Calculated properties

HSE06 gives a W–Hf defect pair (W_In–Hf_In) in ZnGaInO4 (P2/m) (with its cations ordered, on the In site with 6 O neighbours at a mean 2.19 Å and the In site with 6 O neighbours at a mean 2.19 Å, net spin 1 μB at charge +3 and 2 μB at charge +2, in a metastable form at charge +3) (remark: the pair isn't bound at some charges; such values missed their lab check) a 0 K emission peak width (FWHM) for capture of a VBM hole by the +2 charge state of 0.46 eV.
ωB97M-V//ωB97X-D3(BJ) (ωB97X-V for some structures) gives the vapor-phase exchange reaction of MoF5 with SiH3N(CH3)2 yielding Mo(N(CH3)2)F4 and SiH3F an Eckart tunneling coefficient of the highest-lying transition state at 100 °C of 1, an Eckart tunneling coefficient of the highest-lying transition state at 200 °C of 1, an Eckart tunneling coefficient of the highest-lying transition state at 300 °C of 1 and an Eckart tunneling coefficient of the highest-lying transition state at 400 °C of 1.